the transition state of the gas-phase protolysis Pt(CH3)CpI2 + HI → PtCpI3 + CH4, singlet path; ωB97X-D3(BJ); interatomic distance R(Pt-C) of the cleaving bond 2.25 Å; Mayer bond order (MBO) of the Pt–C bond being broken 0.58; interatomic distance R(H-I) of the cleaving bond 2.22 Å; Mayer bond order (MBO) of the H–I bond being broken 0.44; forming Pt–I bond length 3.78 Å; MBO(Pt···I) for the bond being formed 0.09